DFT results

crystal; space group; functional; result
TaMoB2; Amm2; r2SCAN meta-GGA; "intensity reflection coefficient at 450 nm 47 %; intensity reflection coefficient at 550 nm 53 %; intensity reflection coefficient at 633 nm 54 %; intensity reflection coefficient at 650 nm 54 %"
Bi4 O11 V2; #5; r2SCAN meta-GGA; theoretical lowest direct bandgap including spin-orbit interaction 1.90 eV
sulfur; #70; r2SCAN+rVV10; "density of states effective mass for electrons 1.6 m₀; N_c at room temperature 5.2e+19 cm⁻³; E_CB2 − E_CB1 0.25 eV; m_h* 1.0 m₀; hole density-of-states effective mass 1.0 m₀; VB effective density of states at room temperature 2.6e+19 cm⁻³"
HfNiSi3; Cmmm; r2SCAN meta-GGA; "Im ε_inter at ħω = 3 eV 19; Im ε_inter at ħω = 5 eV 14"